## fluorinated rutile GeO$_2$(110) with 5.6 terminal F/nm² and 5.6 bridging F/nm², plus 0.9 adsorbed HF/nm², 1.07 nm² cell
r²SCAN+rVV10 results
remark: from a provisional projection; sensitive to the slab's thickness
arithmetic mean of the H-F ICOHP over added H atoms bonded to 1 F: -9.38 eV
avg. H-F bond order from ICOBI, added H on 1 F: 0.69